First-principles data

crystal  space group  system  theory  result  expt.
rhombohedral ordered Sn$_{0.5}$Ge$_{0.5}$Se$_{0.5}$Te$_{0.5}$  R$\bar{3}$m  R$\bar{3}$m ordering, 38% unlike pairs  DFT-r2SCAN  density 6.134 g/cm³; ⟨d$_{NN}$⟩ 2.943 Å; cell parameter a 4.238 Å; length of lattice vector c 83.11 Å  -
YHfGe  P4/nmm  -  DFT-r2SCAN  density 8.249 g/cm³; ⟨d$_{NN}$⟩ 2.954 Å; cell parameter a 4.175 Å; length of lattice vector c 7.853 Å; average of the 8 shortest interatomic distances from the Hf site 2.934 Å  -
Sn3P2Se6  P-3  -  DFT-r2SCAN  density 4.883 g/cm³; ⟨d$_{NN}$⟩ 2.465 Å; cell parameter a 7.293 Å; length of lattice vector c 6.584 Å; average of the 3 shortest interatomic distances from the P site 2.275 Å  -
Sc4Pd3Au  Pm  -  DFT-r2SCAN  density 7.625 g/cm³; ⟨d$_{NN}$⟩ 2.723 Å; cell parameter a 5.237 Å; unit cell dimension b 4.515 Å; length of lattice vector c 6.412 Å; lattice angle β of the conventional cell 90.55 °  -
tetragonal AlW$_{4}$  I4/m  -  DFT-r2SCAN  density 16.18 g/cm³; ⟨d$_{NN}$⟩ 2.686 Å; cell parameter a 7.015 Å; length of lattice vector c 3.180 Å; average of the 8 shortest interatomic distances from the Al site 2.778 Å  -
TiMoAs  P-62m  -  DFT-r2SCAN  density 7.795 g/cm³; ⟨d$_{NN}$⟩ 2.576 Å; cell parameter a 6.927 Å; length of lattice vector c 3.364 Å; average of the 12 shortest interatomic distances from the Mo site 2.836 Å  -
orthorhombic titanium carbide (TiC)  Cmmm  -  DFT-r2SCAN  density 4.675 g/cm³; ⟨d$_{NN}$⟩ 2.125 Å; cell parameter a 3.121 Å; unit cell dimension b 4.722 Å; length of lattice vector c 2.886 Å; average of the 12 shortest interatomic distances from the C site 2.574 Å  TiC (cubic, Fm-3m): density 4.93 g/cm³ (293 K)
hexagonal SrHOBr  P6$_{3}$mc  -  DFT-HSE06  density 3.756 g/cm³; ⟨d$_{NN}$⟩ 1.848 Å; cell parameter a 4.202 Å; length of lattice vector c 10.67 Å; average of the 13 shortest interatomic distances from the Br site 3.330 Å  -
tetragonal Lu$_{2}$SbO$_{2}$  I4/mmm  -  DFT-PBEsol  density 9.261 g/cm³; ⟨d$_{NN}$⟩ 2.414 Å; cell parameter a 3.742 Å; length of lattice vector c 12.90 Å; average of the 4 shortest interatomic distances from the Lu site 2.168 Å  -
Ag2CdGeTe3Se  Cm  -  DFT-r2SCAN  density 5.832 g/cm³; ⟨d$_{NN}$⟩ 2.585 Å; cell parameter a 8.777 Å; unit cell dimension b 8.894 Å; length of lattice vector c 7.629 Å; lattice angle β of the conventional cell 124.4 °  -
Ti6CuRhPt4  Pmmm  -  DFT-r2SCAN  density 11.40 g/cm³; ⟨d$_{NN}$⟩ 2.722 Å  -
orthorhombic Sr$_{2}$Sc$_{2}$Se$_{5}$  Ima2  -  DFT-r2SCAN  density 4.164 g/cm³; ⟨d$_{NN}$⟩ 2.689 Å; cell parameter a 19.18 Å; unit cell dimension b 7.608 Å; length of lattice vector c 7.216 Å; avg. 1NN shell distance (Sc site) 2.642 Å  -